DFT results

Q: What does DFT (r2SCAN) give for Tl4SnSe3S (space group No. 2)?
A: The cell volume per atom is 32 Å³ per atom.